## NiSiO3 in C2/c, (110)-oriented surface, outermost layer O, subsurface Ni and O, from the bulk band edges
r2SCAN+U results
electron affinity: 3.99 eV

## double perovskite YNaCs2Cl6, (100)-oriented surface, outermost layer half a plane of Cs2Cl2, subsurface NaYCl4, from the bulk band edges
DFT-HSE06 results
electron affinity: 0.54 eV

## La3SiN4F in Pnma, (011)-oriented surface, outermost layer F, subsurface La
DFT-r2SCAN results
empty surface states below conduction bottom: 0.39 eV
tensile surface stress averaged over directions: 0.5 N/m

## hexagonal Laves phase Fe2Ti, single selenium impurity atom
DFT-r2SCAN results
remark: it replaces Fe
heat of solution at saturation: 1.55 eV
change of volume: 2.9 Å³ per solute atom